DFT results

trigonal silicon dioxide (P3₁21), alpha-quartz lattice, isotropic in-plane tensile strain on (0001), stress-free in the perpendicular direction by r2SCAN (remark: past the first instability in r2SCAN) => distance between the Si-O neighbours that the load stretches most (at 34% biaxial strain) 1.780 Å, distance between the Si-O neighbours that the load stretches most (at 36% biaxial strain) 1.801 Å, distance between the Si-O neighbours that the load stretches most (at 38% biaxial strain) 1.821 Å, distance between the Si-O neighbours that the load stretches most (at 39% biaxial strain) 1.877 Å